DFT results

HISS+SOC run on ordered Mg₀.₅Cd₀.₅Se (Cm), (010) slab, t_film = 10.6 Å finished: ionization potential (IP) = 6.8 eV
HSE06 run on ordered In₀.₈Ga₀.₂As₀.₆Sb₀.₄ (Cm), (010) slab, t_film = 8.7 Å finished: ionization potential (IP) = 5.1 eV
TM run on SnTiO₃, neutral Sn monovacancy in a sheet, periodic cell with 30 atoms (remark: doubtful) finished: ionization potential (IP) = 5.8 eV
HSE06 run on LaY3S6 (P21/m), (010) surface, 7.9 Å film finished: ionization potential (IP) = 6.2 eV